Calculated properties

| compound | symmetry | theory | remark | bulk modulus [GPa] |
|---|---|---|---|---|
| Al₆Co₅Ag | Cmmm, #65 | SevenNet-l3i5 (machine-learned potential) | - | 164 |
| GaNaS₂ | I4̄2d, #122 | PET-OMAD-S (machine-learned potential) | - | 35 |
| Bi₃Mg₄K | R3̄m, #166 | MACE-MPA-0 (machine-learned potential) | - | 20 |
| Al₆ScBAs₈ | P3m1, #156 | SevenNet-l3i5 (machine-learned potential) | - | 67 |
| PbCuAu₂Te₄ | I4̄2m, #121 | DFT (r2SCAN) | - | 52 |
| Fe₇Mn | Fm3̄m, #225 | DFT (PBEsol) | doubtful | 233 |
| NiCo₂Mn | P4/mmm, #123 | PET-OMat-S (machine-learned potential) | not the ground state | 118 |
| ordered Zn₀.₄Cd₀.₆S₀.₆Te₀.₄ | R3m, #160 | PET-OMAD-S (machine-learned potential) | - | 54 |